Computed values

BLYP run on FeIr3Sn4 in R3, +2.4% biaxial strain in the (0001) plane (remark: not the ground state) finished: net moment = 0.18 μB/atom
DFT (PBE) run on FeCo in Amm2, under uniaxial strain of -1% in the [001] direction finished: net moment = 2.18 μB/atom; vs expt.: unstrained FeCo (Pm-3m): saturation moment per atom = 2.4 μB (nearly complete atomic order)